First-principles data

crystal, space group, system, method, result
NiBe4Al, F-43m, -, r²SCAN, net magnetization 0.0 Bohr magnetons per atom
Cs2VF5, P4/mmm, -, r²SCANh, cell volume per atom 22 A^3/atom
SbSe2, C2/m, compare: mixture, LDA, V0 (LDA) 25.15 A^3/atom; LDA formation energy -0.200 eV/atom
ThFe3Al2, Cmmm, -, r²SCAN, maximum local magnetic moment 2.63 μB; magnetic polarization J 0.84 T; Fermi-level spin polarization magnitude 25 %; min(E_non-FM) − EFM 47 meV per magnetic atom